Simulation summary

Crystal	Space group	Method	Theoretical lowest direct energy gap at the G0W0 level including spin–orbit interaction [eV]	Theoretical G0W0+SOC direct–fundamental gap difference [eV]
pyrite-type MgSe₂	Pa-3	G0W0 from r2SCAN (with r2SCAN's spin-orbit coupling added)	3.39	0.16
Sn₄SF₆	R3	G0W0 from r2SCAN (with r2SCAN's spin-orbit coupling added)	4.20	0.19
antifluorite K₂O	-	G0W0 from r2SCAN	4.24	0.49
TaS₂Cl₂	P-1	G0W0 from r2SCAN (with r2SCAN's spin-orbit coupling added)	3.18	0.05
Ac6Sb5F3	P2/c	G0W0 from r2SCAN (with r2SCAN's spin-orbit coupling added)	0.21	0.04
PbO	Ibam	G0W0 from r2SCAN (with r2SCAN's spin-orbit coupling added)	3.44	0.42
K2BaHgTe2	P-3m1	G0W0 from r2SCAN (with r2SCAN's spin-orbit coupling added)	2.18	0.00
Cd₃Te₂F₂	P4₂/nmc	G0W0 from r2SCAN (with r2SCAN's spin-orbit coupling added)	1.11	0.00